Simulation summary

crystal  space group  system  theory  remark  volume change per W atom relative to the pure host [Å³]
ruthenium  P6<sub>3</sub>/mmc, No. 194  ordered alloy with W substituting for 1 of 16 Ru atoms, neutral Ru15W cell of symmetry P-6m2  DFT (r2SCAN)  good to about 1 Å³  2.2